Simulation summary

Zn7Pt (Fm-3m) by r2SCAN → cell volume per atom 14.0 Å³ per atom
Ag2PdSe (Cmcm) by PBEsol → cell volume per atom 17.6 Å³ per atom
Nb2TaBa4LiO12 (I4/mmm) by HSE06 → cell volume per atom 13.8 Å³ per atom
SnCaC2O6 (R-3) by PBEsol → cell volume per atom 13.1 Å³ per atom